compound	symmetry	theory	r2SCAN+rVV10 work of adhesion Wad with Mg(0001) [J/m²]	interface energy with Mg(0001) (r2SCAN+rVV10) [J/m²]	wetting ratio with the magnesium (0001) surface calculated using r2SCAN with the rVV10 van der Waals correction
Cu2Gd4O	#139	r²SCAN+rVV10	1.61	0.31	1.14